DFT results

Within DFT-r2SCAN, Sn at the [1-210](20-21) STGB in hcp Ru (tilt axis [1-210], boundary plane (20-21)) (1 solute atom per 0.72 nm²) (remark: only its sign was checked against measurements; the host has moments that may be an artifact) is found to have a Rice-Wang embrittlement energy per solute atom, signed negative for embrittlers and positive for cohesion enhancers, solute at its lowest-energy site on either fracture surface of -1.73 eV and a W_sep(segregated) − W_sep(clean), solute at the lowest-energy site on either fracture surface of -0.39 J m-2.

Re (rhenium) (P63/mmc) (tensile axis ∥ [10-10], all other σij = 0) was studied in DFT-r2SCAN (remark: in r2SCAN the structure is unstable, or nearly so, even before it's strained), where its volume strain εV in tension at ε = 1% equals 0.4 %, its volume strain εV in tension at ε = 2.5% equals 1.0 %, its volume strain εV in tension at ε = 5% equals 2.1 %, its volume strain εV in tension at ε = 7.5% equals 3.1 %, its volume strain εV in tension at ε = 10% equals 4.2 % and its volume strain εV in tension at ε = 12.5% equals 5.3 %.

Within r²SCAN molecular dynamics, the Si primary knock-on atom (PKA) in SiC (silicon carbide) (P63mc) (polytype 4H, PKA site: one of the inequivalent sites, coordination: 4 C, cell: 192 atoms, 0 K, recoil angle: ~3° to [0001] and 3° to a bonded neighbor's direction, impact parameter: 0.1 Å to C at 1.9 Å along the recoil axis, recoil energy: 61.6 eV, one trajectory) is found to have a kinetic energy of the primary knock-on atom at 36.92 fs of 0.24 eV, a kinetic energy of the primary knock-on atom at 56.14 fs of 0.15 eV, a kinetic energy of the primary knock-on atom at 82.6 fs of 0.18 eV, a kinetic energy of the primary knock-on atom at 123.22 fs of 1.51 eV, a kinetic energy of the primary knock-on atom at 183.95 fs of 0.84 eV and a kinetic energy of the primary knock-on atom at 276.5 fs of 0.68 eV.

Within PBE0-D3(BJ)//ωB97X-D3(BJ), the post-reaction complex of the gas-phase protolysis HfH(CH3O)3 + H2 → HfH2(CH3O)2 + CH3OH (multiplicity = 1) (remark: not checked against measurements) is found to have a H_rel (298 K, separated reactants as zero) of 106.1 kJ mol⁻¹.

the reactant complex of the gas-phase ligand exchange Ir(acac)3 + BH3 → IrH(acac)2 + BH2OC(CH3)(CHC(CH3)(O)) (singlet; acac: acetylacetonate) was studied in ωB97X-D3(BJ), where its r(B–O) for the bond made in the reaction equals 1.66 Å and its Mayer bond index of the B-O bond that the reaction creates equals 0.49.

A substitutional nitrogen impurity at the oxygen site in anatase titanium dioxide (I41/amd) (total magnetic moment 0 μB for q = +7 and 1 μB for q = +6) was studied in DD-r²SCAN + one-dimensional multiphonon theory with HSE06 coupling (remark: it has rearranged away from the named sites; the same atoms are lower as another defect; one charge is never the lowest (negative U); an unsure charge correction; one vibration describes it poorly; from an extrapolated curve; other routes probably dominate; such values missed their lab check badly, and real capture can be far faster), where its direct NMP electron capture cross section, 300 K, charge state +7 equals 5.1e-15 cm².

the gas-phase oxidative addition of H2O to Pt(CH3)2(CO)2 to form PtH(CH3)2(OH)(CO)2 was studied in ωB97M-V//ωB97X-D3(BJ) (remark: this method missed its lab check on activation energies), where its enthalpy of the singlet transition state relative to the separated reactants at 298 K equals 288.4 kJ mol⁻¹.

Within DFT-r2SCAN, interstitial Zr in monoclinic ZrO2 (P21/c) (net spin 0 μB at charge +2 and 1 μB at charge +1) (remark: a lower electronic state was found; such barriers missed their lab check, and real ones can be far lower) is found to have a nonradiative electron capture barrier in the Marcus approximation, charge state +2 before capture of 0.02 eV.

gaseous MnCp(C2H4)(CO)2⁺ (doublet, cation of: dicarbonyl(cyclopentadienyl)(ethylene)manganese) was studied in ωB97X-D3(BJ), where its E_ZPE equals 4.315 eV.

Within optB88-vdW//rev-vdW-DF2, WOF4* → WOF3* + F* over Si-terminated tetragonal WSi2(112) in the presence of 3.2 N(CH3)2 per nm² (1.24 nm² surface supercell) (remark: the same calculation in rev-vdW-DF2 missed its lab check on clean surfaces' barriers; any barrier to entering the layer is left out; DFT didn't follow the whole path) is found to have an energy of the activated complex relative to the reactant in the gas phase of -0.45 eV.

An O atom (bonded to 2 Si of the surface; O-surface Si 1.62 to 1.63 Å) of reacted O3 (split into 2 × O (on Si) and O (on Ge and Si)) on chlorine-passivated Si0.5Ge0.5(100)-2×1 surface (one Cl on each dimer atom) (adsorbed at an areal density of 0.82/nm²) was studied in r²SCAN ΔSCF on r²SCAN+rVV10 geometries (remark: one random arrangement of the alloy; other products may be lower), where its O 1s binding energy (referenced to the vacuum level of the adsorbate-free surface, calibrated to one measured line) equals 537.13 eV.

Within r²SCAN+rVV10//rev-vdW-DF2, the reaction Ni(CH3C(CH2)CH3)Cl* → NiCl* + CH3C(CH2)CH3* on Al-terminated Ni2Al3(10-11) (remark: the same calculation in rev-vdW-DF2 missed its lab check) is found to have an activation barrier relative to the adsorbed reactant of 0.85 eV.

A surface O atom (bonded to 2 Al, and to Al of the adsorbate; 0.1 Å below the adsorbate-free surface's top heavy atom; one of 2 alike) beside the adsorbed product of the step O-H* + O-AlMe2* → (O)2AlMe* + CH4 (earlier: AlMe3 monomer binds at O-H and loses Me as CH4) on α-Al2O3 (0001) (hydroxylated, bridging OH: 15.3 nm⁻²) (adsorbed at an areal density of 0.73/nm²) was studied in r²SCAN ΔSCF on r²SCAN+rVV10 geometries (remark: its lab check passed, but had no case like this; the product may have lower forms), where its O 1s binding energy (referenced to the vacuum level of the adsorbate-free surface, calibrated to one measured line) equals 534.07 eV, its EB(O 1s) − EB(substrate O 1s) equals -0.17 eV, its initial-state term of ΔEB(O 1s) relative to the substrate line equals -0.62 eV and its O 1s XPS shift due to final-state effects, measured from the substrate's own peak equals 0.45 eV.

Within DFT-PBEsol, solute Zn at the Σ11 (332) [1-10] symmetric tilt boundary of a bcc Mo bicrystal (1.07 solutes per nm² of boundary) (remark: the same calculation in r2SCAN missed its lab check) is found to have a min. E_seg, E(most stable segregation site) − E(most stable site in bulk Mo) of -0.51 eV.

Within harmonic transition-state theory on optB88-vdW//rev-vdW-DF2, the reaction MoH2Cp2* → MoH2(cyclo[CCHCHCHCH])(Cp)* + H* on Mo/N-terminated β-Mo2N(001) (remark: the same calculation in rev-vdW-DF2 missed its lab check on barriers; an adsorbate's ring lies on the surface, and has nearly left its metal; it probably has a faster way to split) is found to have a log10(kf/s⁻¹) at 200 °C of 8.0, a log10(kf/s⁻¹) at 300 °C of 8.8, a log10(kf/s⁻¹) at 400 °C of 9.3 and a log10 of the reverse rate coefficient in s⁻¹ per surface site at 300 °C, for unit coverages of the reacting species of 5.3.

Within collision-limit rate theory on PBE0-D3(BJ)//ωB97X-D3(BJ), the gas-phase ligand exchange Ni(tmeda)Cl2 + Al(C2H5)3 → Ni(tmeda)(C2H5)Cl + Al(C2H5)2Cl (tmeda: tetramethylethylenediamine) (remark: not checked against measurements; no saddle was found, and the real rate may be far lower; a ground state's spin is unsure) is found to have a decadic logarithm of an upper limit on the reaction rate constant in cm³ per molecule per second at 100 °C in the high-pressure limit of -12.6, a decadic logarithm of an upper limit on the reaction rate constant in cm³ per molecule per second at 200 °C in the high-pressure limit of -11.8, a decadic logarithm of an upper limit on the reaction rate constant in cm³ per molecule per second at 300 °C in the high-pressure limit of -11.3 and a decadic logarithm of an upper limit on the reaction rate constant in cm³ per molecule per second at 400 °C in the high-pressure limit of -11.0.

Within transition-state theory on r²SCAN+rVV10 with rev-vdW-DF2's prefactor, a single Ge adatom on bare tetragonal W2N(001), of the β-Mo2N type (remark: this method missed its lab check on barriers; the slab's magnetism may be an artefact; the surface is metastable, as it has a lower form) is found to have a per-path rate constant for hopping in the lowest-barrier direction at 25 °C of 4.9e-14 s⁻¹, a per-path rate constant for hopping in the lowest-barrier direction at 100 °C of 8.1e-09 s⁻¹, a per-path rate constant for hopping in the lowest-barrier direction at 250 °C of 0.0071 s⁻¹ and a per-path rate constant for hopping in the lowest-barrier direction at 400 °C of 14 s⁻¹.

Within DD-r²SCAN, a substitutional sulfur impurity at the oxygen site complexed with lithium at an interstitial site in quartz (silica) (P3221) (total magnetic moment 1 μB for q = 0 and 0 μB for q = -1) (remark: one charge is never the lowest (negative U); such values missed their lab check) is found to have a Franck–Condon relaxation energy in charge state 0 after a vertical transition from charge state -1 of 2.28 eV, a Huang–Rhys factor in charge state 0, starting from the geometry of charge state -1 of 82, an effective harmonic phonon energy of the q = 0 potential energy curve in the 0/-1 configuration coordinate diagram of 25 meV, a Franck–Condon relaxation energy in charge state -1 after a vertical transition from charge state 0 of 1.93 eV, a Huang–Rhys factor in charge state -1, starting from the geometry of charge state 0 of 64 and an effective harmonic phonon energy of the q = -1 potential energy curve in the 0/-1 configuration coordinate diagram of 26 meV.

Within r²SCAN ΔSCF, an O atom (neighbours Ga at 1.85 Å (which has 5 O), Ga at 1.90 Å (6 O), Ga at 1.95 Å (5 O); 3.39 Å from the defect) at an O vacancy holding one H (charge +1; as H on metal; the missing O was bonded to 1 In and 2 Ga; nearest metals Ga at 1.9 Å, In at 2.3 Å, Ga at 2.8 Å, In at 3.5 Å and In at 3.6 Å) in non-crystalline In-Ga oxide of metal composition In:Ga = 1:1 (remark: not checked against measurements; a learned potential made the glass; without the cell's charged background, about 0.2 eV higher per unit of positive charge) is found to have a ΔEB(O 1s) with respect to the pristine-film O average of -0.56 eV.

O on N's site in Si2N2O (Cmc21) (net spin 1 μB at charge 0 and 0 μB at charge -1, in a metastable form at charge -1) was studied in DFT-r2SCAN (remark: one charge is never the lowest (negative U); such values missed their lab check), where its emission linewidth at 0 K for hole capture by the -1 charge state equals 0.69 eV.

Within r²SCAN on r²SCAN+rVV10 geometries, an O atom (bonded to Ru) of intact adsorbed RuO4 on GaAs(110) (clean surface) (adsorbed at an areal density of 0.74/nm²) (remark: partly dissociated, with a bond stretched by over 18%; a bond of the surface opens; less sure, as electrons probably drifted into a level that the hole pulls down) is found to have a Bader atomic charge q(O) in the core-hole final state, hole charge counted of -0.40 e and a number of electrons gained by the adsorbate on core-hole formation from Bader analysis, which overestimates the charge transfer of 0.75.

Osmium at an interstitial site in HfN (hafnium nitride) (Fm-3m) was studied in DFT-r2SCAN (remark: not checked against measurements; it pushes an atom of N off its site), where its heat of solution of Os from bulk osmium equals 10.32 eV.

Within dielectric-dependent range-separated hybrid r²SCAN, SH substituting for Se in freestanding monolayer 2H-MoSe2 (remark: a charge is only barely stable; such values missed their lab check) is found to have a (0/-) thermodynamic transition level above the valence band edge of 2.30 eV, a (0/-) thermodynamic transition level below the conduction band edge of 0.14 eV and an ε(0/-1) vs. vacuum of -3.69 eV.

Within PBEsol on HSE06 geometries, a substitutional lutetium impurity at the hafnium site complexed with a substitutional niobium impurity at the hafnium site in monoclinic hafnium oxide (P21/c) (charge -1, spin 1/2, about C1 symmetry, nucleus: O with 3 Hf at 2.11 to 2.27 Å and 1 Nb at 2.21 Å, 2.21 Å from the atom with the most spin) is found to have an a_iso(¹⁷O) of 1.09 MHz, a ¹⁷O anisotropic hfi parameter (A∥ − a)/2 of -3.39 MHz, a ¹⁷O quadrupole coupling constant of 1.00 MHz and a net spin within the atom's Voronoi cell of 0.034 electrons.

Within LAK on r²SCAN geometries, a Zn atom (neighbours O at 1.91, 1.93 and 1.98 Å; H at 1.80 Å; nearest metal Zn at 2.75 Å; 1.8 Å from the defect) at an O vacancy holding two H (charge +2; as one H on metal and a hydroxyl; the missing O was bonded to 4 Zn; nearest metals Zn at 1.7 Å, Zn at 2.0 Å, Zn at 2.2 Å, Zn at 2.6 Å and In at 3.1 Å) in non-crystalline In-Zn oxide of metal composition In:Zn = 1:5 (remark: such values missed their lab check; a learned potential made the glass; includes a lasting rearrangement of the glass) is found to have a ⁶⁷Zn quadrupole coupling C_Q (eQV_zz/h) of 22.8 MHz and an asymmetry parameter of the nuclear quadrupole interaction of 0.17.

Zn migration by the vacancy mechanism in WC (P-6m2) (on C's site, paired with a vacancy of C) was studied in PBEsol on r²SCAN geometries (remark: not checked against measurements), where its impurity–vacancy binding energy (positive if attractive) equals 0.46 eV.

the aqueous Ga(OH)2(H2O)-AsH2 + HF reaction (Ga–As cleavage, GaAs cluster model) (1 M etchant, 4 more waters treated explicitly, bond from the metal to the incoming group forms first) was studied in r²SCAN-D4/SMD//B3LYP-D4 (remark: this method missed its lab check; in ωB97M-V/SMD it lies below a neighboring minimum, so is no barrier from that side; includes the metal's uptake of water; the metal may hold too few waters), where its free energy of the third transition state (Ga-As bond breaking) with respect to the isolated reactants at 25 °C equals -5.2 kJ mol⁻¹.

Within r²SCAN+rVV10, the oxygen vacancy near the interface between amorphous Al2O3 and SnO(001) (1.7 Å into the amorphous Al2O3 from interface 1, total charge +1, reaction: H in the O vacancy → the vacancy + H on a nearby anion) (remark: one path at one site in one model; not checked against measurements) is found to have a forward reaction barrier of 2.22 eV.

An O atom (bonded to 1 Ga and 3 Zn; 3.97 Å from the defect) at an O vacancy holding one H (charge +1; as H on metal; the missing O was bonded to 2 In and 2 Zn; nearest metals Zn at 1.9 Å, In at 2.0 Å, Zn at 2.3 Å, In at 2.4 Å and Ga at 3.4 Å) in amorphous InGaZnO4 generated with a cooling rate of 3 K/ps was studied in LAK on r²SCAN geometries (remark: such values missed their lab check; a learned potential made the glass; the sign means little, as η is near 1), where its ¹⁷O quadrupolar coupling constant C_Q equals -2.78 MHz.

Within rev-vdW-DF2, solid Dy(bipy)(hfac)3 (molecular solid, space group P21/c, 8 f.u. per primitive cell, ordered approximation to the disordered crystal) is found to have a mean r(Dy–O) of 2.339 Å, a mean r(Dy–N) of 2.502 Å, a closest intermolecular F···H contact of 2.26 Å, a smallest intermolecular F–F separation of 2.68 Å, a closest intermolecular F···C contact of 2.99 Å and a closest intermolecular Dy···C contact of 4.37 Å.

Within LAK on r²SCAN geometries, a Zn atom (bonded to 5 O; 2.84 Å from the defect) at interstitial H (charge -1; as a hydroxyl; nearest metals Zn at 2.4 Å, Zn at 2.4 Å, Zn at 2.4 Å, Ga at 2.6 Å and In at 2.7 Å) in amorphous mixed oxide of indium, gallium and zinc in the atomic proportions 5:1:6 (remark: such values missed their lab check; a learned potential made the glass; it may ionize in a larger cell; metals trap two of the electrons, and in HSE06 such forms are almost never as stable as charge +1; includes a lasting rearrangement of the glass) is found to have a ⁶⁷Zn quadrupole coupling C_Q (eQV_zz/h) of 20.6 MHz.

a single O adatom on Ag(110) was studied in DFT-PBEsol (remark: not checked against measurements), where its Ead, free-atom reference (negative for exothermic adsorption) equals -3.964 eV.